Task: estimate the HISS result for a near-interface Ga vacancy with 2 added H in an amorphous SiO$_2$/amorphous InGaZnO$_4$ stack (distance from interface 1 into the amorphous InGaZnO$_4$: 2.6 Å) (remark: one site in one model; shallow levels aren't counted; includes a wider rearrangement of the stack).
Answer: stable charge state at the a-InGaZnO$_4$ VBM 4 e and stable charge state with the Fermi level at the conduction band minimum of a-InGaZnO$_4$ -1 e

Q: What does HSE06 give for V_O with added N near the a-Al$_2$O$_3$/a-InGaZnO$_4$ interface (distance from interface 1 into the amorphous Al$_2$O$_3$: 0.6 Å) (remark: one site in one model; shallow levels aren't counted; includes a wider rearrangement of the stack)?
A: The stable charge state at the a-InGaZnO$_4$ VBM is 3 e and the stable charge state with the Fermi level at the conduction band minimum of a-InGaZnO$_4$ is -1 e.